Simulation summary

* Ba6PtTi5O18 (P3m1): r2SCAN meta-GGA Ba 5p PDOS per atom integrated over occupied states 5.9, band center ε_5p − E_VBM of occupied Ba states -10.86 eV, Pt 5d PDOS per atom integrated over occupied states 7.6, band center ε_5d − E_VBM of occupied Pt states -3.75 eV, Ti 3d PDOS per atom integrated over occupied states 2.0, band center ε_3d − E_VBM of occupied Ti states -3.42 eV
* Pd-Pt-Au compound Pd₄Pt₂Au (#12): r2SCAN meta-GGA Pd 4d PDOS per atom integrated over occupied states 9.3, normalized first moment of the occupied Pd 4d projected density of states about EF -2.50 eV, Pt 5d PDOS per atom integrated over occupied states 8.9, normalized first moment of the occupied Pt 5d projected density of states about EF -3.02 eV, Au 5d PDOS per atom integrated over occupied states 9.7, normalized first moment of the occupied Au 5d projected density of states about EF -4.10 eV